DFT results

With HSE06 on r2SCAN geometries, we obtain for a Zn atom (bonded to 4 O at 1.88 to 2.17 Å) in amorphous oxide with a metal composition of In:Ga:Zn = 2:1:2 (defect-free, melt-quenched sample 1) (remark: such values missed their lab check; a learned potential made the glass) a C_Q(⁶⁷Zn) of -28.2 MHz.

With LAK on r2SCAN geometries, we obtain for a Zn atom (neighbours O at 1.90, 1.92, 2.02 and 2.41 Å; nearest metal In at 3.01 Å; 2.5 Å from the defect) at an O vacancy (charge +2; the missing O was bonded to 2 In and 1 Zn; nearest metals In at 2.2 Å, Zn at 2.5 Å, Ga at 2.9 Å, In at 3.4 Å and Zn at 3.5 Å) in a-InGaZnO4 cooled at a rate of 3 × 10¹² K/s (remark: such values missed their lab check; a learned potential made the glass) a C_Q(⁶⁷Zn) of 40.7 MHz and an EFG asymmetry parameter η of 0.78.